formula & symmetry & case & method & remark & result & experimental value \\
\hline
hexagonal close-packed Ni(0001) surface & - & 8.0 Å film & DFT-LDA & - & surface energy 2.41 J/m2 & Ni (fcc, Fm-3m): mean surface energy 2.27 J/m² (value for 0 K) \\
B₂AsSb(112̄0) surface & #156 & 7.1 Å film & LAK & doubtful: it includes the strain energy of another functional's geometry & surface energy 0.99 J/m2 & - \\
α-GeTe & R3m & (11-20) surface, 8.3 Å film & DFT (PBEsol) & - & ionization energy 4.61 eV & - \\
ordered InP₀.₅As₀.₅(112̄0) surface & #160 & 8.6 Å film & HSE06 hybrid DFT & - & electron affinity 3.84 eV & - \\